First-principles data

Crystal  Symmetry  Case  Method  Ionization energy [eV]
SnPt2Se6  -  Pb substituting for Sn in a sheet, 1 in 4  vdW-DF-cx  5.9
Pb$_{2}$SnS$_{2}$Se(11$\bar{2}$0)  P$\bar{3}$m1, trigonal  8.4 Å thick film  HISS  5.0
Ra2TeF2  I4/mmm  (100) surface, 8.9 Å film  r2SCAN+D3(BJ)-ATM  2.2
Zn$_{3}$S$_{2}$Te(100)  Imm2, orthorhombic  9.9 Å thick film  DFT-PBEsol  5.7